Compound	Case	Functional	Remark	Result
H atom transfer from adsorbed CH3CHCH to the Al-terminated NiAl(100) surface, leaving CH2CHCH*	-	harmonic transition-state theory on optB88-vdW//rev-vdW-DF2	the same calculation in rev-vdW-DF2 missed its lab check on barriers	log10 of the forward rate constant in s⁻¹ (200 °C) 3.5; log10 of the forward rate constant in s⁻¹ (300 °C) 5.1; log10 of the forward rate constant in s⁻¹ (400 °C) 6.3; log10 of the backward rate constant in s⁻¹ (300 °C, per site at unit coverages) 0.0
bond scission in Nb(CH3)3Cl2* yielding Nb(CH2)(CH3)2Cl2* + H* on Si-terminated NbSi2(10-12) after adsorption of an additional 13.7 Si atoms nm⁻²	1.53 nm² cell	harmonic transition-state theory on optB88-vdW//rev-vdW-DF2	the same calculation in rev-vdW-DF2 missed its lab check on clean surfaces' barriers; an adsorbed state may be short-lived; a ligand has nearly left the adsorbed molecule; the layer has a lower arrangement that the search missed; may be too fast, as any rise to the separated fragments isn't counted	log10 of the forward rate constant in s⁻¹ (200 °C) 1.8; log10 of the forward rate constant in s⁻¹ (300 °C) 3.7; log10 of the forward rate constant in s⁻¹ (400 °C) 5.1
H-elimination step cyclo[CH(CH3)CH2CH2CH2CH2]* → cyclo[C(CH3)CH2CH2CH2CH2]* + H* on an Rh(100) slab	-	harmonic transition-state theory on r²SCAN+rVV10//rev-vdW-DF2	the same calculation in rev-vdW-DF2 missed its lab check on barriers	log10 of the forward rate constant in s⁻¹ (200 °C) 8.0; log10 of the forward rate constant in s⁻¹ (300 °C) 8.8; log10 of the forward rate constant in s⁻¹ (400 °C) 9.3; log10 of the backward rate constant in s⁻¹ (300 °C, per site at unit coverages) 6.1; log10 of the reaction probability per collision from the gas (300 °C) -0.1
surface reaction HfHNF_ads → HfNF_ads + H_ads on HfN(100), Hf/N termination	-	harmonic transition-state theory on optB88-vdW//rev-vdW-DF2	the same calculation in rev-vdW-DF2 missed its lab check on barriers	log10 of the forward rate constant in s⁻¹ (200 °C) 3.6; log10 of the forward rate constant in s⁻¹ (300 °C) 5.4; log10 of the forward rate constant in s⁻¹ (400 °C) 6.6; log10 of the backward rate constant in s⁻¹ (300 °C, per site at unit coverages) 9.0